Within PBEsol, the band of the Si-O stretch of OH bonded to Si (mixed with the bend of OH bonded to Si; motion of the slab's own bonds; the higher in wavenumber of 2 such; 2 modes per cell) at the reacting site after the step O-SiMe3* + AlMe2(OiPr) → O-AlMe(OiPr)* + SiMe4 (earlier: SiMe3(NMe2) binds at O-H and loses NMe2 as HNMe2) on hydroxylated (101) face of α-cristobalite SiO$_{2}$ with 4.9 OH nm⁻² present as single silanols (cell area 1.6 nm²) (remark: such values missed their lab check in r2SCAN+rVV10; the product may have lower forms) is found to have a harmonic vibrational frequency (intensity-weighted average) of 989 cm^-1.

Within r2SCAN+rVV10, the band of the symmetric Ge-Si stretch of SiH2 bonded to two Ge (one mode per cell) at the reacting site before the step SiH2* → SiH* + H* (bridging neighbouring atoms of two dimers in one row (Ge and Ge)) on otherwise pristine 2×1-reconstructed silicon (001) surface (cell area 2.4 nm²) (remark: less sure, as it couples to atoms that were held) is found to have a harmonic frequency of 316 cm^-1 and a ν̃_harm with H replaced by ²H of 306 cm^-1.